Compound & Space group & Method & Remark & Result \\
\hline
SrCoO6Br & P312 & DFT-PBEsol & doubtful & direction-averaged optical dielectric constant 7.961; polarization-averaged long-wavelength refractive index 2.822 \\
Mg4Mn4SiGe3 & I4mm & DFT-PBEsol & - & B$_0$ 94 GPa \\